crystal, symmetry, case, theory, remark, result
2×1-reconstructed clean Si(001), -, "reaction GeCl2(g) → GeCl2* (addition to dangling bonds; the Ge atom bridges the two sites) at neighbouring atoms of two dimers in one row (bare Si and bare Si), 2.36 nm² cell", r2SCAN+rVV10, "a state with two lone dangling bonds may have a lower, spin-polarized form", Ge–Si bond distance in the final state (FS) for the shorter of the two new bonds 2.47 Å; length of the longer of the two newly formed Ge–Si bonds in the product 2.50 Å
gaseous Si(O)(OSiH3)2, -, -, ωB97X-D3(BJ), -, permanent electric dipole moment (μ) 2.97 D
gas-phase reaction Ag(nacnac) → Ag + nacnac, -, "nacnac: N,N'-dimethyl-2,4-pentanediiminato", CCSD(T)//PBE0-D3(BJ), not checked against measurements, bond dissociation enthalpy at 298 K 222.1 kJ/mol
bimolecular gas-phase abstraction step CH3 + HfCl4 → CH3Cl + HfCl3, -, -, transition-state theory with Eckart tunneling on ωB97M-V//ωB97X-D3(BJ), not checked against measurements; strong spin-orbit coupling is left out, log10 of the per-collision reaction probability at 100 °C in the high-pressure limit -20.5; log10 of the per-collision reaction probability at 200 °C in the high-pressure limit -16.8; log10 of the per-collision reaction probability at 300 °C in the high-pressure limit -14.5; log10 of the per-collision reaction probability at 400 °C in the high-pressure limit -12.8
monoclinic zirconium oxide, P2_1/c, Co_i defect, DD-RSH-CAM, a lower state may be missing; this method missed its lab check, lower end of the stable charge-state range -1 e
amorphous phase of In-Ga-Zn-O with 3:1:2 cation stoichiometry, -, "O atom (bonded to 2 In and 1 Zn at 1.91 to 2.06 Å), defect-free, quenched sample 6", HSE06 on r2SCAN geometries, such values missed their lab check; a learned potential made the glass, nuclear quadrupole coupling constant C_Q of ¹⁷O 5.47 MHz
B2 rhodium aluminide, Pm-3m, r2SCAN structure, PBEsol, -, ⟨v_F⟩ 8.34 ×10⁵ m/s
amorphous SiO2 with 4.1 OH/nm², -, "reaction O-H* + Ru(EtCp)2 → O-Ru(EtCp)* + EtCpH (Ru(EtCp)2 = bis(ethylcyclopentadienyl)ruthenium) at a full inhibitor layer of 2,2,6,6-tetramethyl-3,5-heptanedione (enol) (bound by Hthd + OH* → C11H19O2* + H2O; 1.4 per nm²), less one molecule per cell,, 1.45 nm² cell", r2SCAN+rVV10, not checked against measurements; one patch of a glass that a learned potential made; the slab has a lower form, "saddle-point energy relative to the isolated reactants 0.65 eV; reaction barrier from the adsorbed state 1.65 eV; reaction energy to the adsorbed products, relative to the separated reactants -0.25 eV; ΔE, separated reactants → separated products 1.82 eV"
SiH2I(ads) → SiH2(ads) + I(ads) on tetragonal MoSi2(110) (Mo/Si termination), -, -, r2SCAN+rVV10//rev-vdW-DF2, not checked against measurements, reaction energy with each species adsorbed separately -0.54 eV
Cu in place of one Ta atom 4.2 Å below the Si-terminated TaSi2(10-12) surface, -, -, rev-vdW-DF2, -, Δz of Cu from the topmost clean-surface atoms (positive outward) -4.17 Å; off-site displacement of Cu 0.22 Å; shortest Cu–Si distance 2.55 Å; net Bader charge of Cu 0.01 e; maximum displacement of the host atoms 0.13 Å
"free-standing monolayer 1H-MoS2 at 6% biaxial tension with two S vacancies, one in each face and as close as possible, plus one adsorbed Ru atom", -, at its deepest site, r2SCAN+rVV10, -, "atom–sheet distance, measured from the sheet's mid-plane 0.62 Å; net Bader charge of Ru -0.43 e; m_Hirshfeld(Ru) 0.00 μB; total magnetic moment 0 μB; nearest-neighbour Ru–Mo distance 2.36 Å"
H at the asymmetric Σ75 52.2° GB with planes (3 -4 0)/(2 -11 10) in face-centred cubic Cu, -, "lowest arrangement found, 8.34 solute atoms per nm²", PBEsol + Landauer transport, the same calculation in r2SCAN missed its lab check on pure metals' clean boundaries; a lower structure may exist, additional specific resistance due to the solute 0.183 fΩ m²; ASR (area-specific resistance) 0.378 fΩ m²; average electron reflection coefficient 30.6 %; Landauer G/A 0.8107 ×10¹⁵ S/m²
wurtzite zinc(II) oxide, P6_3mc, "Cu_Zn defect, in its lowest form at each charge", HSE06, not checked against measurements, lowest principal elastic dipole moment at charge 0 (positive sign: defect expands the lattice) -1.1 eV; intermediate eigenvalue of the elastic dipole tensor in charge state 0 (positive for lattice expansion) 0.4 eV; largest principal value of the elastic dipole tensor in charge state 0 (positive for lattice expansion) 0.4 eV
zinc-blende ZnS, F-43m, "O_i migration, path: the lowest for long-range travel, charge 0", r2SCAN, not checked against measurements, "E_m(ΔV/V_0 = -1.5%, hydrostatic strain) 1.445 eV; E_m(ΔV/V_0 = +1.5%, hydrostatic strain) 1.443 eV; lowest migration barrier over all orientations under -2% biaxial strain in the (001) plane 1.378 eV; lowest migration barrier over all orientations under +2% biaxial strain in the (001) plane 1.422 eV; migration energy at -1% strain under uniaxial stress along [110], most favorable orientation 1.443 eV; migration energy at +1% strain under uniaxial stress along [110], most favorable orientation 1.468 eV"
gaseous InEt⁻, -, "doublet, anion of: ethylindium", ωB97X-D3(BJ), more diffuse functions might bind the anion more, central atom–ligand distance d(In–C) 2.281 Å
the aqueous cleavage of the Si-Ge bond of Si(GeH3)2(OH)-GeH3 (a cluster model of SiGe) by HF2⁻, -, "3 further explicit waters, etchant at 1 mol/L, associative path", LC-ωPBE-D3(BJ)/SMD//B3LYP-D4, this method missed its lab check; ωB97M-V's barriers for Ge and SiGe are far above those from measured etch rates, "ΔG‡(25 °C, largest rise from reactants or any earlier minimum) 84.9 kJ/mol; common logarithm of the transition-state theory (TST) rate per bond per second in 1 molar etchant at 25 °C -2.1"
Lu1 Ni1 Si2, Cmcm, "r2SCAN structure, axes a < c < b", r2SCAN + Boltzmann transport with a constant relaxation time, this method missed its lab check on Hall coefficients for a constant mean free path; a component's sign depends on the scattering that is assumed, ordinary Hall coefficient for B ∥ a and ω_cτ ≪ 1 at 295 K (R_H < 0 for electrons) 2.99 ×10⁻¹⁰ m³/C; weak-field ordinary Hall coefficient at 295 K with the magnetic field along the b axis -0.115 ×10⁻¹⁰ m³/C; ordinary weak-field Hall coefficient at 295 K with the field along the c axis (negative for electron-like carriers) 1.75 ×10⁻¹⁰ m³/C; directional mean of the ordinary Hall coefficient for ω_cτ ≪ 1 at 295 K (R_H < 0 for electrons) 1.54 ×10⁻¹⁰ m³/C
germanium-I, -, Nb_Ge defect, HSE06, -, "nearest-neighbour distance d_NN of Nb (neighbour: Ge), charge -2 2.72 Å; distance of the Nb atom from the lattice site, charge -2 1.21 Å"
amorphous In-Ga-O with In:Ga = 3:1, -, "Ga atom (bonded to 4 O; 3.79 Å from the defect) at an O vacancy holding one H (charge -1; as H on metal; the missing O was bonded to 3 In and 1 Ga; nearest metals Ga at 1.6 Å, In at 2.3 Å, In at 2.6 Å, In at 3.0 Å and In at 3.6 Å)", HSE06 on r2SCAN geometries, "such values missed their lab check; a learned potential made the glass; it may ionize in a larger cell; metals trap two of the electrons, and in HSE06 such forms are almost never as stable as charge +1", ⁷¹Ga QCC (C_Q) -10.4 MHz
bare TiN(100), -, "surface Ti atom (bonded to 5 N, and to F of the adsorbate; level with the adsorbate-free surface's top heavy atom; one of 4 alike) beside intact adsorbed MoF6, coverage 0.86 per nm²", r2SCAN+rVV10, -, minimum Ti–N bond length 2.09 Å; length of the longest titanium–nitrogen bond 2.16 Å; substrate–adsorbate bond distance d(Ti–F) 2.01 Å
one Re atom on free-standing pristine monolayer 1T-PtS2, -, -, RPBE on r2SCAN+rVV10 geometries, the same calculation in r2SCAN+rVV10 missed its lab check; may not be converged; a second code binds it more weakly, "binding energy at the global-minimum site with respect to the free atom, positive if bound 4.32 eV; saddle-point energy for passing through, measured from the free-atom limit -2.59 eV"
zinc-blende gallium(III) phosphide, -, Cr_Ga defect, r2SCAN with HSE06 band edges, a charge may not be stable; this method missed its lab check, lower end of the stable charge-state range -2 e
low-density amorphous InGaZnO4 (5.53 g/cm³), -, "Ga atom (neighbours O at 1.76, 1.86, 1.90 and 2.13 Å; nearest metal Zn at 2.76 Å; 2.57 Å from the defect) at an O vacancy (charge +2; the missing O was bonded to 1 In and 2 Ga; nearest metals In at 2.1 Å, Ga at 2.6 Å, Ga at 2.6 Å, In at 3.3 Å and Zn at 3.4 Å)", r2SCAN, "not checked against measurements; a learned potential made the glass; without the cell's charged background, about 0.2 eV higher per unit of positive charge; with the core hole its sign may differ", initial-state Ga 1s core-level shift (CLS) from the mean Ga binding energy in the defect-free film 0.98 eV; change in the atom's initial-state Ga 1s binding energy on introducing the defect 0.88 eV
gas-phase ion-pair formation e⁻ + BH2(iPr) → BH(iPr)⁺ (rearranged) + H⁻ + e⁻, -, -, r2SCAN-D4//ωB97X-D3(BJ), not checked against measurements, thermochemical threshold E_th(0 K) 10.19 eV